crystal, space group, case, method, remark, result, observed
WSiC2, P6_3mc, "Bi incorporated on the Si sublattice, 12.5% Bi", PBE, -, N(E) within ~0.4 eV of E_F 0.366 states/eV per atom, -
RuRhAl2, P4/mmm, "(110) surface, 6.3 Å film", PBEsol, doubtful, N(E) within ~0.2 eV of E_F 0.790 states/eV per atom, -
Al2CoO4, Fd-3m, "neutral Al vacancy, 28-atom cell", AM05, doubtful, M_tot per cell 0.001 μ_B; largest single-site spin moment (m_max) 2.798 μ_B, -
BiSb3SeTe5, Cm, "neutral Te-on-Sb antisite defect (site 2 of 3), 30-atom cell, from the pure elements", r2SCAN+D3(BJ), doubtful: it includes the strain energy of another functional's geometry, E_f 1.04 eV, -
PtSnS2Te2, P2/m, -, optB88-vdW, -, E_form -0.37 eV/atom, -
Cu, Fm-3m, "(110) facet, 7.5 Å film", PBEsol, -, surface energy γ 1.89 J/m2, Cu (Fm-3m): mean surface energy = 1.72 J/m² (at melting point)
Hg3CdMgS5, Imm2, -, CHGNet 0.3.0 (machine-learned potential), -, V/N 26.2 A^3/atom, -
Hf2ZnCaO4F4, Cm, -, PBE, doubtful: it includes the strain energy of another functional's geometry, excess enthalpy over a mechanical mixture of R3m CaHfO2F2 and R3m ZnHfO2F2 -17.36 meV/atom, -
LaSi2NbO8, I-4m2, -, BLYP, -, E_form -2.85 eV/atom, -
Hf2CN, Pmmn, -, PBE, -, V/N 12.1 A^3/atom, -
WMoN2, Pmc21, "neutral N vacancy (next to 2 Mo and 4 W), 32-atom cell, from the pure elements", optB88-vdW, doubtful: it includes the strain energy of another functional's geometry, E_f 2.23 eV, -
monoclinic CoGe, C2/m, "(100) facet, 5.6 Å film", PBEsol, -, N(E) within ~0.2 eV of E_F 0.797 states/eV per atom, -
ZrHf2STe3Se2, Cm, -, rev-vdW-DF2, -, E_form -1.15 eV/atom, -
Sn2S3Te, P3m1, "Cl incorporated on the S sublattice (site 2 of 3), 1 in 12", optB88-vdW, -, energy of substitution -0.54 eV, -
In4Ba, I4/mmm, -, PBEsol, -, unit cell dimension a 4.937 Å; unit cell dimension c 11.98 Å, -
Li2NaRbO2, Pmn2_1, "(100) facet, 5.2 Å film", HSE06@PBE, -, VBM depth below vacuum 3.94 eV, -